With PBEsol on r2SCAN+rVV10 geometries, we obtain for perovskite SrHfO3 with 1 In for Hf and 1 Nb for Hf in 8 formula units (lowest arrangement found, stress-free, space group P-1, pseudocubic axes a ≤ b ≤ c) (remark: not checked against measurements) a mean Born effective charge Z*aa of Sr of 2.48 e, a mean Born charge of strontium in the b direction of 2.54 e, a mean Born effective charge Z*cc of Sr of 2.54 e, a mean Born effective charge Z*aa of Hf of 5.76 e, a mean Born charge of hafnium in the b direction of 5.76 e and a mean Born effective charge Z*cc of Hf of 5.70 e.